First-principles data

amorphous In-Ga-Zn-O (In:Ga:Zn = 1:2:1), Zn atom (neighbours O at 1.93, 1.94, 1.95 and 2.03 Å; nearest metal Ga at 3.10 Å), defect-free, quenched sample 3
functional: r2SCAN ΔSCF
remark: not checked against measurements; a learned potential made the glass
Zn 2p BE shift vs. mean Zn BE of the defect-free film: -0.42 eV

a-Al2O3 on a-InGa3Zn2O8, Zn atom (bonded to 4 O at 1.88 to 2.02 Å; 5.1 Å into the amorphous InGa3Zn2O8 from the interface) in a stack
functional: PBEsol ΔSCF on HSE06 geometries
remark: atoms' shifts narrowly missed their lab check; one small model of the interface
Zn 2p core-electron binding energy shift (ΔCEBE), with the a-InGa3Zn2O8 interior average set to zero: 0.07 eV
Zn 2p XPS shift (initial-state part, referenced to the average peak position inside the amorphous InGa3Zn2O8 film): 0.16 eV
Zn 2p binding-energy shift due to final-state effects (reference: average line inside the amorphous InGa3Zn2O8 film): -0.09 eV

amorphous InGaZnO4 of low density (5.53 g/cm³), Zn atom (neighbours O at 1.89, 2.16, 2.19 and 2.29 Å; H at 1.63 Å; nearest metal In at 2.92 Å; 1.63 Å from the defect) at interstitial H (charge -1; as H on metal; nearest metals Zn at 1.6 Å, In at 2.0 Å, Zn at 3.2 Å, Zn at 3.3 Å and In at 3.7 Å)
functional: r2SCAN ΔSCF
remark: not checked against measurements; a learned potential made the glass; usually not the lowest form at this charge; without the cell's charged background, about 0.2 eV higher per unit of positive charge
Zn 2p BE shift vs. mean Zn BE of the defect-free film: -0.04 eV

a-HfO2 on a-InGa3Zn2O8, Zn atom (bonded to 5 O at 1.96 to 2.20 Å; 2.7 Å into the amorphous InGa3Zn2O8 from the interface) in a stack
functional: HSE06 ΔSCF
remark: atoms' shifts narrowly missed their lab check; one small model of the interface
Zn 2p core-electron binding energy shift (ΔCEBE), with the a-InGa3Zn2O8 interior average set to zero: -0.14 eV

amorphous In-Ga-Zn oxide (In:Ga:Zn = 1:1:2), Zn atom (neighbours O at 1.96, 1.98, 2.03 and 2.43 Å; H at 1.68 Å; nearest metal Ga at 2.72 Å; 1.68 Å from the defect) at interstitial H (charge -1; as H on metal; nearest metals Zn at 1.7 Å, Ga at 1.7 Å, Zn at 2.9 Å, Zn at 3.0 Å and In at 3.3 Å)
functional: LAK ΔSCF on r2SCAN geometries
remark: not checked against measurements; a learned potential made the glass; usually not the lowest form at this charge; includes a lasting rearrangement of the glass; without the cell's charged background, about 0.2 eV higher per unit of positive charge
Zn 2p BE shift vs. mean Zn BE of the defect-free film: 0.00 eV

amorphous In-Ga-Zn oxide (In:Ga:Zn = 1:3:2), Zn atom (with a share of the trapped electrons; neighbours O at 1.96, 2.00 and 2.04 Å; nearest metal Ga at 2.46 Å; 1.52 Å from the defect) at an O vacancy (charge 0; the missing O was bonded to 1 In, 1 Ga and 2 Zn; nearest metals Ga at 1.5 Å, Zn at 1.5 Å, Zn at 2.3 Å, In at 2.7 Å and Ga at 3.4 Å)
functional: r2SCAN ΔSCF
remark: not checked against measurements; a learned potential made the glass
Zn 2p BE shift vs. mean Zn BE of the defect-free film: -0.10 eV

amorphous In-Zn-O with In:Zn = 1:3, Zn atom (neighbours O at 1.91, 1.93, 1.95 and 1.97 Å; nearest metal Zn at 2.78 Å; 2.51 Å from the defect) at interstitial H (charge +1; as a hydroxyl; nearest metals Zn at 2.4 Å, Zn at 2.5 Å, Zn at 2.5 Å, Zn at 2.5 Å and In at 2.6 Å)
functional: r2SCAN ΔSCF
remark: not checked against measurements; a learned potential made the glass; without the cell's charged background, about 0.2 eV higher per unit of positive charge
Zn 2p BE shift vs. mean Zn BE of the defect-free film: 0.16 eV

amorphous SiO2 on amorphous InGaZnO4, Zn atom (bonded to 4 O at 1.93 to 2.13 Å; 4.1 Å from the defect's centre; 3.2 Å into the amorphous InGaZnO4 from the interface) at a Ga vacancy with added H (charge 0; 2.8 Å into the amorphous InGaZnO4 from the interface) in a stack
functional: PBEsol ΔSCF on HSE06 geometries
remark: atoms' shifts narrowly missed their lab check; one small model of the interface; includes a wider rearrangement of the stack
Zn 2p core-level shift relative to the same atom in the defect-free structure: 0.00 eV
Zn 2p core-level shift in the initial-state approximation, with respect to the same atom in the absence of the defect: -0.02 eV
final-state (screening) contribution to the Zn 2p binding energy shift relative to the same atom in the defect-free structure: 0.02 eV